Compound & Theory & Remark & κ$_{min}$ (Cahill-Pohl, 300 K) [W/mK] & Cahill–Pohl κ$_{min}$(T → ∞) [W/mK] & Compressional wave velocity [km/s] & Transverse speed of sound [km/s] \\
\hline
amorphous In91Si9 oxide & r²SCAN+rVV10 & a learned potential made the glass & 0.88 & 0.98 & 4.93 & 2.45 \\
non-crystalline As$_{15}$Sb$_{19}$Se$_{66}$ (at.%) & r²SCAN+rVV10 & a learned potential made the glass; its conductivities tend to be high & 0.27 & 0.27 & 2.27 & 1.20 \\
non-crystalline Ge$_{29}$Si$_{21}$Te$_{42}$Se$_{8}$ (at.%) & r²SCAN+rVV10 & a learned potential made the glass; its conductivities tend to be high & 0.32 & 0.32 & 2.69 & 1.54 \\
non-crystalline B$_{43}$C$_{28}$N$_{29}$ (at.%, 3.231 g/cm3) & r²SCAN+rVV10 & a learned potential made the glass; the glass is under strong stress & 1.9 & 5.5 & 15.0 & 9.09 \\
non-crystalline B$_{2}$O$_{3}$–P$_{2}$O$_{5}$–CaO (52.1 mol% B$_{2}$O$_{3}$, 18.8 mol% P$_{2}$O$_{5}$, 29.1 mol% CaO) & r²SCAN+rVV10 & a learned potential made the glass & 1.0 & 1.2 & 5.32 & 2.93 \\
non-crystalline SiO$_{2}$–GeO$_{2}$–P$_{2}$O$_{5}$ (83.3 mol% SiO$_{2}$, 12.5 mol% GeO$_{2}$, 4.2 mol% P$_{2}$O$_{5}$) & r²SCAN+rVV10 & a learned potential made the glass; the cells have voids & 0.96 & 1.1 & 5.38 & 3.28 \\
non-crystalline Al$_{0.73}$Hf$_{0.27}$O$_{0.7}$N$_{0.62}$ & r²SCAN+rVV10 & a learned potential made the glass & 1.2 & 1.5 & 6.41 & 3.50 \\
non-crystalline SiO$_{2}$–MgO–Al$_{2}$O$_{3}$ (47.7 mol% SiO$_{2}$, 36 mol% MgO, 16.3 mol% Al$_{2}$O$_{3}$) & r²SCAN+rVV10 & a learned potential made the glass & 1.2 & 1.5 & 6.81 & 3.83 \\